Calculated properties

r2SCAN predicts that tetragonal CaMg30ZnO32 (P4/mmm) has a mean Bader charge (Ca) of 1.47 e, a mean Bader charge (Mg) of 1.74 e, a mean Bader charge (Zn) of 1.29 e and a mean Bader charge (O) of -1.72 e.
r²SCAN+rVV10 predicts that monoclinic CsCuHfTe3 (P21/m) has a mean Bader charge (Cs) of 0.77 e, a mean Bader charge (Cu) of 0.18 e, a mean Bader charge (Hf) of 1.85 e and a mean Bader charge (Te) of -0.94 e.